formula; symmetry; case; method; calculated band-gap energy [eV]
LaCu2SnSb; P4/nmm, No. 129; (110) surface, 6.6 Å film; r2SCAN+SOC; 0.0
Cd2HgS3; Cmc21, No. 36; (100) surface, 12.4 Å film; DFT-r2SCAN; 1.6
ZrNb2Pt; Ama2, No. 40; -; r2SCAN-L; 0.0
LaYAg2; Fm-3m, No. 225; (110) surface, 5.2 Å film; DFT-PBEsol; 0.0
V2Mo; -; (110) film, about 11 Å thick, with Nb for the outermost V; HSE12s; 0.0
Cd2SnO4 (cadmium stannate); Pbam, No. 55; -; HISS; 3.0
Ta4IrRhNi16; P-1, No. 2; -; DFT-HSE06; 0.0
WN2 (tungsten dinitride); P6422, No. 181; (11-20) surface, 6.8 Å film; DFT-HSE06; 0.0
Au2Zn3; P-3m1, No. 164; (10-10) surface, 11.1 Å film; DFT-HSE06; 0.0
Y6BSe3S2; C2/m, No. 12; (010) surface, 5.9 Å film; DFT-r2SCAN; 0.0
Ti2NbSn; Cmcm, No. 63; (001) surface, 4.7 Å film; MS-B86bl; 0.0
ZrPt7Si2; I4/mmm, No. 139; -; DFT-HSE06; 0.0